Computed values

Task: estimate the DD-r²SCAN result for a substitutional Na impurity at the Ga site in monoclinic gallium(III) oxide (on the Ga site with 6 O neighbours at a mean 2.00 Å, net spin 1 μB at charge -1 and 0 μB at charge -2) (remark: such barriers missed their lab check, and real ones can be far lower).
Answer: classical electron trapping barrier from configuration-coordinate potential energy curves, defect charge -1 before capture 0.62 eV and Marcus electron-capture barrier, q = -1 0.72 eV

Q: What does HISS give for a vacancy–Ti defect pair (V_O–Ti_Hf) in monoclinic hafnia in P21/c, no. 14 (on the O site with 4 Hf neighbours at a mean 2.20 Å, net spin 1 μB at charge -1 and 2 μB at charge -2) (remark: such barriers missed their lab check, and real ones can be far lower)?
A: The classical electron trapping barrier from configuration-coordinate potential energy curves, defect charge -1 before capture is 0.00 eV and the Marcus electron-capture barrier, q = -1 is 0.00 eV.

Q: What does DFT-HSE06 give for a S–S defect pair (S_Si–S_Si) in silicon (net spin 1 μB at charge +1 and 0 μB at charge 0) (remark: depends on the cell's size; from an extrapolated curve; such barriers missed their lab check, and real ones can be far lower)?
A: The classical electron trapping barrier from configuration-coordinate potential energy curves, defect charge +1 before capture is 0.27 eV.